rev-vdW-DF2 gives the reaction Ir(EtCp)(chd)* → Ir(cyclo[C(CHCH3)CHCHCHCH])(chd)* + H* on Ir(111) precovered with 3.7 NH per nm² (1.61 nm² cell, chd: 1,3-cyclohexadiene) (remark: the layer has a lower arrangement that the search missed; the search may have missed a lower arrangement of the layer) a length of the breaking C-H bond in the transition state of 1.50 Å, an abs(ν_imag) at the TS, rigid slab of 881 cm⁻¹, a net QTAIM charge on the adsorbate in the transition state of 0.09 e and a ΔZPE‡ (forward) of -0.19 eV.
rev-vdW-DF2 predicts that CH4* → CH3* + H* on Rh(100) has a length of the breaking C-H bond in the transition state of 1.53 Å, an abs(ν_imag) at the TS, rigid slab of 814 cm⁻¹, a net QTAIM charge on the adsorbate in the transition state of -0.04 e and a ΔZPE‡ (forward) of -0.12 eV.